Simulation summary

Ru2NiB2 (No. 127) by DFT-r2SCAN => absorptive part of the interband relative permittivity at 0.5 eV 72, absorptive part of the interband relative permittivity at 0.75 eV 62, absorptive part of the interband relative permittivity at 1 eV 50, absorptive part of the interband relative permittivity at 1.25 eV 54, absorptive part of the interband relative permittivity at 1.5 eV 52, absorptive part of the interband relative permittivity at 2 eV 34
VMgAc2O6 (No. 148) by r²SCAN+U => E_f -3.36 eV atom⁻¹